{"formula": "Ta-W-Nb compound Ta2W4Nb", "sg": "R-3m", "xc": "SOGGA", "formation energy per atom [eV atom⁻¹]": -0.1}
{"formula": "Ag2HgSnS4 (silver mercury tin sulfide)", "sg": "I-42m", "xc": "vdW-DF3-opt1", "formation energy per atom [eV atom⁻¹]": -0.3}
{"formula": "NbRhGe", "sg": "F-43m", "xc": "MS2", "remark": "doubtful: it includes the strain energy of another functional's geometry", "formation energy per atom [eV atom⁻¹]": -0.6}
{"formula": "indium(III) telluride (In2Te3)", "sg": "R-3c", "xc": "HSE06", "remark": "doubtful: it includes the strain energy of another functional's geometry", "formation energy per atom [eV atom⁻¹]": -0.3, "experiment": "In2Te3 (ZnS type, F-43m): formation enthalpy -199 kJ/mol (298 K)"}
{"formula": "Sn3Pb3S2Se4", "sg": "C2", "xc": "r2SCAN", "formation energy per atom [eV atom⁻¹]": -0.5}
{"formula": "Ta-Nb-Co-Ru compound Ta4Nb4CoRu", "sg": "Cmmm", "xc": "r2SCAN", "formation energy per atom [eV atom⁻¹]": -0.1}
{"formula": "MgHg2ZnS4 (magnesium mercury zinc sulfide)", "sg": "R3m", "xc": "PET-OMat-S (machine-learned potential)", "formation energy per atom [eV atom⁻¹]": -0.6}
{"formula": "Y-Cu-Au compound Y2CuAu", "sg": "Fm-3m", "xc": "MS-PBEl", "formation energy per atom [eV atom⁻¹]": -0.6}
{"formula": "nickel selenide (NiSe)", "sg": "Fm-3m", "xc": "RPA@r²SCAN", "remark": "doubtful: it includes the strain energy of another functional's geometry", "formation energy per atom [eV atom⁻¹]": -0.2, "experiment": "NiSe (phase not stated): formation enthalpy -74.893 kJ/mol"}
{"formula": "NaZn2AlS4", "sg": "I-42m", "xc": "vdW-DF-cx", "remark": "doubtful: it includes the strain energy of another functional's geometry", "formation energy per atom [eV atom⁻¹]": -1.1}
{"formula": "Al3In2P4Sb", "sg": "R3m", "xc": "LAK", "remark": "doubtful: it includes the strain energy of another functional's geometry", "formation energy per atom [eV atom⁻¹]": -0.5}
{"formula": "Ta-W-Ru compound Ta2W2Ru", "sg": "I4/mmm", "xc": "LDA", "remark": "doubtful: it includes the strain energy of another functional's geometry", "formation energy per atom [eV atom⁻¹]": -0.2}
{"formula": "NaKTe (sodium potassium telluride)", "sg": "F-43m", "xc": "r2SCAN", "formation energy per atom [eV atom⁻¹]": -1.1}
{"formula": "Ni5Al4Si (nickel aluminum silicide)", "sg": "P4/mmm", "xc": "vdW-DF-cx", "remark": "doubtful: it includes the strain energy of another functional's geometry", "formation energy per atom [eV atom⁻¹]": -0.6}
{"formula": "Ba3ZnO (barium zinc oxide)", "sg": "Pm-3m", "xc": "r²SCAN-L", "formation energy per atom [eV atom⁻¹]": -1.1}
{"formula": "SrY2Se4 (strontium yttrium selenide)", "sg": "Fd-3m", "xc": "PET-OMAD-S (machine-learned potential)", "formation energy per atom [eV atom⁻¹]": -1.9}